r²SCAN+rVV10 run on zinc telluride (11-20) surface (#181) finished: surface energy = 0.46 J/m² [measured: ZnTe (F-43m): surface energy = 0.56 J/m² ((110) face, fracture energy, fracture experiments)]
r²SCAN run on Nb2RuB2 (111) surface (#128) finished: surface energy = 2.97 J/m²
r²SCAN+U+rVV10 run on LaNi4Sb3O12 (P1), (001) surface (remark: may be polar) finished: surface energy = 1.35 J/m²
r²SCAN run on defect chalcopyrite ZnGa2Te4 (I-4), (103) surface finished: surface energy = 0.40 J/m²
r²SCAN run on Ti3W13 (Pm-3m), (110) surface finished: surface energy = 3.22 J/m²
r²SCAN run on stannite CuZn2InS4 (I-42m), (102) surface finished: surface energy = 0.56 J/m²
r²SCAN+rVV10 run on BaMgBiF (P4/nmm), (102) surface finished: surface energy = 0.55 J/m²
r²SCAN run on MoCr7 (R-3m), (10-14) surface finished: surface energy = 2.89 J/m²
r²SCAN run on hexagonal diamond Si (P63/mmc), (21-30) surface finished: surface energy = 1.40 J/m² [measured: Si (Fd-3m): surface energy = 1.23 J/m² ({111} implied)]
r²SCAN run on LaAu2In3 (C2/m), (111) surface finished: surface energy = 0.83 J/m²
r²SCAN run on V20PtSi4C7 (201) surface (#35) finished: surface energy = 2.61 J/m²
r²SCAN+rVV10 run on hexagonal LiBeSb (10-10) surface finished: surface energy = 0.82 J/m²
r²SCAN+rVV10 run on Li3Sb (Fm-3m), (331) surface finished: surface energy = 0.66 J/m²
r²SCAN run on RbInMo6Se6 (P-6), (10-10) surface finished: surface energy = 0.14 J/m²
r²SCAN+rVV10 run on ordered In1.75Al0.25Se5 (20-1) surface (#8) (remark: perhaps lowered by a distortion) finished: surface energy = 0.16 J/m²
r²SCAN run on MoRu3 (10-12) surface (#187) finished: surface energy = 2.98 J/m²